Relaxed structures from a DFT study of MoI2 adsorbed on Mo(110) precovered with 6.2 O per nm²

They can include metastable forms and reference structures, such as a clean host or a free molecule. Learned potentials proposed many of the starting structures, and made any amorphous part.

A slab (I2Mo65O7), relaxed in rev-vdW-DF2 with the first 32 atoms held:
74
Lattice="10.9074 0 0 -3.6358 10.2836 0 0 0 22.5" pbc="T T F"
Mo 0 0 6
Mo 2.727 0 6
Mo 5.454 0 6
Mo 8.181 0 6
Mo -0.909 2.571 6
Mo 1.818 2.571 6
Mo 4.545 2.571 6
Mo 7.272 2.571 6
Mo -1.818 5.142 6
Mo 0.909 5.142 6
Mo 3.636 5.142 6
Mo 6.363 5.142 6
Mo -2.727 7.713 6
Mo 0 7.713 6
Mo 2.727 7.713 6
Mo 5.454 7.713 6
Mo 0.909 1.285 8.226
Mo 3.636 1.285 8.226
Mo 6.363 1.285 8.226
Mo 9.089 1.285 8.226
Mo 0 3.856 8.226
Mo 2.727 3.856 8.226
Mo 5.454 3.856 8.226
Mo 8.181 3.856 8.226
Mo -0.909 6.427 8.226
Mo 1.818 6.427 8.226
Mo 4.545 6.427 8.226
Mo 7.272 6.427 8.226
Mo -1.818 8.998 8.226
Mo 0.909 8.998 8.226
Mo 3.636 8.998 8.226
Mo 6.363 8.998 8.226
Mo 1.812 2.581 10.441
Mo -1.786 5.117 10.399
Mo 0.914 5.107 10.408
Mo 3.631 5.151 10.432
Mo 8.205 0.003 10.495
Mo -0.889 2.561 10.504
Mo 4.548 2.587 10.481
Mo 7.296 2.575 10.488
Mo 6.361 5.14 10.469
Mo -2.723 7.701 10.475
Mo 0.023 7.688 10.464
Mo 2.74 7.716 10.453
Mo 5.46 7.715 10.481
Mo -3.628 10.28 10.455
Mo -0.893 10.273 10.472
Mo 1.843 10.281 10.475
Mo 1.838 6.355 12.542
Mo 3.643 1.268 12.573
Mo 5.401 3.874 12.634
Mo 7.418 6.348 12.572
Mo -0.865 6.368 12.626
Mo -1.754 9 12.575
Mo 0.993 1.214 12.716
Mo 9.143 1.167 12.713
Mo 6.341 1.299 12.743
Mo -0.069 3.85 12.671
Mo 2.694 3.801 12.701
Mo 8.129 3.817 12.673
Mo 4.662 6.446 12.773
Mo 6.492 8.915 12.779
Mo 1.033 9.025 12.825
Mo 3.657 8.959 12.783
O 9.466 2.917 13.848
O 10.55 0.234 13.913
O 7.685 0.336 13.9
O 4.848 0.459 13.925
O 1.308 2.852 13.863
O 6.708 2.983 13.872
O 6.193 7.263 13.893
Mo 2.732 7.432 14.416
I -0.609 7.958 14.992
I 4.048 4.797 15.151
